Computed values

Calculations on a Ga atom (bonded to 5 O; 3.75 Å from the defect) at an O vacancy holding one H (charge +1; as H on metal; the missing O was bonded to 3 In and 1 Ga; nearest metals In at 2.0 Å, In at 2.1 Å, Ga at 2.1 Å, In at 2.7 Å and Ga at 3.7 Å) in amorphous indium gallium oxide with an atomic In:Ga ratio of 3:1 with DFT (r2SCAN) (remark: such values missed their lab check; a learned potential made the glass) yield a ⁷¹Ga quadrupole coupling constant (C_Q) of 8.9 MHz and a quadrupolar asymmetry of 0.13. With DFT (r2SCAN), we obtain for a Ga atom (bonded to 4 O; 3.00 Å from the defect) at interstitial H (charge -1; as a hydroxyl; nearest metals Zn at 2.6 Å, Zn at 2.7 Å, Zn at 2.9 Å, Ga at 3.0 Å and In at 3.2 Å) in a-InGaZnO (In:Ga:Zn = 1:3:6) (remark: such values missed their lab check; a learned potential made the glass; it may ionize in a larger cell; metals trap two of the electrons, and in HSE06 such forms are almost never as stable as charge +1) a ⁷¹Ga quadrupole coupling constant (C_Q) of 17.9 MHz and a quadrupolar asymmetry of 0.58. Calculations on a Ga atom (bonded to 4 O; 1.63 Å from the defect) at an O vacancy (charge +2; the missing O was bonded to 3 Ga; nearest metals Ga at 1.6 Å, Ga at 2.5 Å, Ga at 2.7 Å, Ga at 3.2 Å and Ga at 3.3 Å) in amorphous Ga2O3 with HSE06 on r²SCAN geometries (remark: such values missed their lab check; a learned potential made the glass) yield a ⁷¹Ga quadrupole coupling constant (C_Q) of 22.5 MHz. Calculations on a Ga atom (bonded to 4 O at 1.82 to 1.88 Å) in amorphous In-Ga-Zn oxide (In:Ga:Zn = 1:2:1) (defect-free, quenched sample 6) with HSE06 on r²SCAN geometries (remark: such values missed their lab check; a learned potential made the glass) yield a ⁷¹Ga quadrupole coupling constant (C_Q) of 14.6 MHz. With LAK on r²SCAN geometries, we obtain for a Ga atom (bonded to 5 O; 2.82 Å from the defect) at interstitial H (charge -1; as H on metal; nearest metals Ga at 1.5 Å, In at 2.7 Å, Ga at 2.8 Å, Ga at 3.5 Å and Ga at 3.6 Å) in amorphous indium gallium oxide with an atomic In:Ga ratio of 1:2 (remark: such values missed their lab check; a learned potential made the glass; usually not the lowest form at this charge; includes a lasting rearrangement of the glass) a ⁷¹Ga quadrupole coupling constant (C_Q) of 16.4 MHz. With HSE06 on r²SCAN geometries, we obtain for a Ga atom (bonded to 5 O; to 4 O without the defect; 3.56 Å from the defect) at interstitial H (charge -1; as H on metal; nearest metals Ga at 1.5 Å, In at 2.2 Å, Ga at 2.7 Å, Ga at 3.1 Å and Ga at 3.2 Å) in amorphous In-Ga oxide (In:Ga = 1:5) (remark: such values missed their lab check; a learned potential made the glass; usually not the lowest form at this charge) a ⁷¹Ga quadrupole coupling constant (C_Q) of 11.7 MHz. Calculations on a Ga atom (bonded to 5 O at 1.83 to 2.06 Å) in a-InGaZnO (In:Ga:Zn = 3:1:1) (defect-free, quenched sample 5) with DFT (r2SCAN) (remark: such values missed their lab check; a learned potential made the glass) yield a ⁷¹Ga quadrupole coupling constant (C_Q) of 21.0 MHz and a quadrupolar asymmetry of 0.89. Calculations on a Ga atom (bonded to 4 O at 1.82 to 1.87 Å) in amorphous In-Ga-Zn oxide (In:Ga:Zn = 2:3:1) (defect-free, quenched sample 3) with DFT (r2SCAN) (remark: such values missed their lab check; a learned potential made the glass) yield a ⁷¹Ga quadrupole coupling constant (C_Q) of -7.2 MHz and a quadrupolar asymmetry of 0.81. Calculations on a Ga atom (bonded to 5 O; 3.91 Å from the defect) at an O vacancy holding two H (charge +2; as one H on metal and a hydroxyl; the missing O was bonded to 1 In, 1 Ga and 2 Zn; nearest metals Zn at 1.9 Å, Zn at 2.0 Å, Ga at 2.2 Å, In at 2.4 Å and Ga at 3.5 Å) in a-InGaZnO (In:Ga:Zn = 1:4:1) with DFT (r2SCAN) (remark: such values missed their lab check; a learned potential made the glass; the structure isn't a minimum in HSE06) yield a ⁷¹Ga quadrupole coupling constant (C_Q) of 22.1 MHz and a quadrupolar asymmetry of 0.65. Calculations on a Ga atom (neighbours O at 1.84, 1.84 and 1.87 Å; H at 1.60 Å; nearest metal Zn at 2.97 Å; 1.6 Å from the defect) at an O vacancy holding one H (charge +1; as H on metal; the missing O was bonded to 3 Ga; nearest metals Ga at 1.9 Å, Ga at 2.0 Å, Ga at 2.3 Å, Ga at 3.4 Å and Ga at 3.4 Å) in amorphous gallium zinc oxide with an atomic Ga:Zn ratio of 5:1 with DFT (r2SCAN) (remark: such values missed their lab check; a learned potential made the glass) yield a ⁷¹Ga quadrupole coupling constant (C_Q) of 22.4 MHz and a quadrupolar asymmetry of 0.56. With LAK on r²SCAN geometries, we obtain for a Ga atom (bonded to 4 O; 3.33 Å from the defect) at an O vacancy with one H 2.3 Å away (charge +1; as H on metal; the missing O was bonded to 1 In, 1 Ga and 1 Zn; the metals nearest to the vacant site are In at 2.1 Å, Zn at 2.4 Å, Ga at 3.3 Å, In at 3.5 Å and Zn at 3.7 Å) in InGaZnO₄ in a low-density amorphous state at 5.24 g/cm³ (remark: such values missed their lab check; a learned potential made the glass; includes a lasting rearrangement of the glass) a ⁷¹Ga quadrupole coupling constant (C_Q) of 14.8 MHz. Calculations on a Ga atom (bonded to 5 O; 3.78 Å from the defect) at an O vacancy holding one H (charge +1; as H on metal; the missing O was bonded to 4 In; nearest metals In at 2.0 Å, In at 2.5 Å, In at 2.6 Å, In at 3.4 Å and In at 4.2 Å) in a-InGaZnO (In:Ga:Zn = 10:1:1) with LAK on r²SCAN geometries (remark: such values missed their lab check; a learned potential made the glass) yield a ⁷¹Ga quadrupole coupling constant (C_Q) of 24.2 MHz. With HSE06 on r²SCAN geometries, we obtain for a Ga atom (bonded to 4 O; 3.86 Å from the defect) at interstitial H (charge -1; as H on metal; nearest metals Zn at 1.7 Å, Ga at 1.8 Å, Zn at 3.1 Å, Zn at 3.2 Å and Ga at 3.2 Å) in amorphous Ga-Zn oxide (Ga:Zn = 1:1) (remark: such values missed their lab check; a learned potential made the glass; usually not the lowest form at this charge) a ⁷¹Ga quadrupole coupling constant (C_Q) of -25.5 MHz. With DFT (r2SCAN), we obtain for a Ga atom (bonded to 4 O at 1.82 to 1.89 Å) in a-InGaZnO (In:Ga:Zn = 2:1:3) (defect-free, quenched sample 4) (remark: such values missed their lab check; a learned potential made the glass) a ⁷¹Ga quadrupole coupling constant (C_Q) of 18.2 MHz and a quadrupolar asymmetry of 0.88. With DFT (r2SCAN), we obtain for a Ga atom (bonded to 4 O; 3.83 Å from the defect) at an O vacancy holding two H (charge +2; as one H on metal and a hydroxyl; the missing O was bonded to 2 Ga and 1 Zn; nearest metals Ga at 1.8 Å, Ga at 1.9 Å, Zn at 3.2 Å, Ga at 3.4 Å and Ga at 3.5 Å) in amorphous gallium zinc oxide with an atomic Ga:Zn ratio of 2:1 (remark: such values missed their lab check; a learned potential made the glass) a ⁷¹Ga quadrupole coupling constant (C_Q) of 19.7 MHz and a quadrupolar asymmetry of 0.14. Calculations on a Ga atom (bonded to 4 O at 1.83 to 1.89 Å) in a-InGaZnO (In:Ga:Zn = 4:1:1) (defect-free, quenched sample 5) with DFT (r2SCAN) (remark: such values missed their lab check; a learned potential made the glass; the sign means little, as η is near 1) yield a ⁷¹Ga quadrupole coupling constant (C_Q) of 7.5 MHz and a quadrupolar asymmetry of 0.93.